| formula | symmetry | method | volume per atom [Å³ per atom] |
|---|---|---|---|
| hexagonal Be$_{3}$As$_{2}$ | P6$_{3}$/mmc | DFT-PBEsol | 15.2 |
| tetragonal SrCuSn$_{3}$ | I4mm | DFT-PBEsol | 25.2 |